Computed values

When randomly placed Al atoms on Y sites in Al3Y (P63/mmc) (6.2 per 100 lattice sites, or 25% of the Y sites) is calculated with r2SCAN on PBEsol geometries, the N(E_F) is 0.34 states/(eV atom).

When a freestanding 0.71 nm thick membrane with (111) surface orientation, made of Ag (#225) (3-atomic-layer slab, ordered Cl adsorption on the top side at a coverage of 6.9 × 10¹⁴ atoms/cm²) is calculated with RPBE on rescaled r2SCAN geometries, the DOS(E_F) normalised by the number of atoms in the conductor is 0.501 states/(eV atom).

We ran DFT-PBEsol on randomly distributed substitutional Mg on Ru sites in Ru (#194) (6.2 defects per 100 lattice sites) and found that its N(E_F) is 0.83 states/(eV atom).

When randomly placed Zr atoms on Ti sites in TiSi2 (Fddd) (24.8 per 100 lattice sites, or 74% of the Ti sites) is calculated with r2SCAN on PBEsol geometries, the N(E_F) is 0.33 states/(eV atom).

We ran DFT-PBEsol on randomly placed Cu atoms on W sites in W (Im-3m) (3.0 per 100 lattice sites) and found that its N(E_F) is 0.48 states/(eV atom).

We ran PBEsol on rescaled r2SCAN geometries on a freestanding 1.75 nm thick membrane with (100) surface orientation, made of CoSi (cobalt silicide) (#198) (32 atomic layers thick, Co/Si termination on both sides, each cut 0.87 Å above the adjacent Co/Si layer, ordered F adsorption on the top side at a coverage of 5.2 atoms/nm²) (remark: functionals differ widely on its moments) and found that its DOS(E_F) normalised by the number of atoms in the conductor is 0.481 states/(eV atom).

When randomly distributed substitutional Nb on Sc sites in Al3Sc intermetallic (#221) (concentration 23% on the scandium sublattice, 5.8 per 100 sites overall) is calculated with DFT-PBEsol, the N(E_F) is 0.36 states/(eV atom).

When a freestanding [110]-oriented nanowire, 0.57 nm in diameter, of OsAl intermetallic (#221) (8-atom Al4Os4 repeat unit) is calculated with PBEsol on rescaled r2SCAN geometries (remark: partly reconstructed from the ideal cut), the N(E_F) is 0.384 states/(eV atom).

We ran RPBE on rescaled r2SCAN geometries on a freestanding [110]-oriented nanowire, 0.48 nm in diameter, of Ta2Si (tantalum silicide) (#140) (10-atom Ta6Si4 repeat unit) and found that its N(E_F) is 0.477 states/(eV atom).

We ran DFT-PBEsol on randomly placed Cl atoms on Ir sites in IrAl (Pm-3m) (11.8 per 100 lattice sites, or 24% of the Ir sites) (remark: the lattice partly rebuilt itself on relaxing; a cell changed shape, which a film might not allow; not fully relaxed) and found that its N(E_F) is 0.25 states/(eV atom).

When a free-standing 1.19 nm thick (10-10) film of Re (P63/mmc) (10 atomic layers, both faces Re-terminated and cut 0.80 Å above the next layer) is calculated with PBEsol on rescaled r2SCAN geometries, the N(E_F) is 0.822 states/(eV atom).

We ran RPBE on rescaled r2SCAN geometries on a freestanding [111]-oriented nanowire, 0.42 nm in diameter, of Mo3Al intermetallic (#223) (8-atom Al2Mo6 repeat unit) (remark: partly reconstructed from the ideal cut) and found that its broadened density of states at the Fermi level (E_F in the band gap) is 0.305 states/(eV atom).

We ran r2SCAN on PBEsol geometries on randomly placed Ag atoms on Al sites in CuAl2 (I4/mcm) (2.9 per 100 lattice sites, or 4% of the Al sites) and found that its N(E_F) is 0.33 states/(eV atom).

When a freestanding 2.06 nm thick membrane with (0001) surface orientation, made of Pd2Al3 intermetallic (#164) (20 atomic layers thick, Al surface and Pd subsurface layers on each side, 1.02 Å apart before relaxation) is calculated with PBEsol + non-self-consistent spin-orbit coupling on rescaled r2SCAN geometries, the N(E_F) is 0.203 states/(eV atom).

We ran RPBE on rescaled r2SCAN geometries on a freestanding [100]-oriented nanowire, 0.63 nm in diameter, of Cu3Al intermetallic (#59) (a shorter than b, 11 atoms per repeat, as Al3Cu8) and found that its N(E_F) is 0.536 states/(eV atom).

We ran PBEsol + non-self-consistent spin-orbit coupling on rescaled r2SCAN geometries on a freestanding [001]-oriented nanowire, 0.93 nm in diameter, of PdSi (palladium silicide) (#62) (28-atom Pd14Si14 repeat unit) (remark: partly reconstructed from the ideal cut) and found that its N(E_F) is 0.228 states/(eV atom).